Formula	Space group	Case	experiment	Theory	Remark	Ionization energy [eV]
Ba(N3)Cl (011)	P2_1/m	outermost layer 3 N, subsurface Cl, from the bulk band edges	-	r2SCAN meta-GGA	-	6.7
B2 strontium sulphide (111)	-	outermost layer half a plane of Sr, subsurface S, from the bulk band edges	-	r2SCAN meta-GGA	-	3.8
Ca3CoIrO6 (10-11)	R-3c	outermost layer O, subsurface CaCo, from the bulk band edges	-	HSE06 hybrid DFT	-	4.6
BaCaAs2 (0001)	P-6m2	outermost layer half a plane of Ba, subsurface As, from the bulk band edges	-	HSE06 hybrid DFT	The ionisation energy lies outside the usual range, so it may be wrong	1.5
La3Ta2N5Se2	I4/mmm	(110) surface, ending in half a plane of N over La3Ta2NSe2, from the bulk band edges	-	r2SCAN meta-GGA	-	4.9
MgCd7Te8 (210)	F-43m	outermost layer half a plane of Te, subsurface MgCd3, from the bulk band edges	-	r2SCAN+rVV10	-	6.0
cinnabar-type HgSe	P3221	(10-10) surface, ending in Se over Hg, from the bulk band edges	HgSe (F-43m): ionisation energy = 5.8 eV (photoelectric threshold)	HSE06 hybrid DFT	-	5.9
NbS2F2 (001)	P-1	outermost layer S, subsurface SF2, from the bulk band edges	-	r2SCAN+rVV10	-	5.6
ScAs3S6 (100)	P2_1/m	outermost layer As, subsurface 2 S, from the bulk band edges	-	r2SCAN+rVV10	-	5.2
Cu2HgSiSe4	I-42m	(112) surface, ending in Se over Cu2HgSi, from the bulk band edges	-	HSE06 hybrid DFT	-	6.5
La3Bi5O12	I-43m	(211) surface, ending in La2Bi2O over O, from the bulk band edges	-	HSE06 hybrid DFT	-	5.6
stillwellite-type barium borophosphate (11-20)	-	outermost layer 2 O, subsurface 2 O, Ba2P2, 2 O, B, O, 2 O and 2 O, from the bulk band edges	-	r2SCAN meta-GGA	-	7.2
chalcopyrite GaAlP2 (110)	-	outermost layer GaAlP2, subsurface GaAlP2, from the bulk band edges	-	r2SCAN meta-GGA	-	5.7
half-Heusler ThNiSn (100)	-	outermost layer ThSn, subsurface Ni, from the bulk band edges	-	r2SCAN meta-GGA	-	3.8
Na2Mg2FeH8 (010)	Pbam	outermost layer H, subsurface NaH, from the bulk band edges	-	HSE06 hybrid DFT	-	5.1
BaAl4O7 (010)	Pnma	outermost layer Al, subsurface 2 O, from the bulk band edges	-	HSE06 hybrid DFT	-	8.1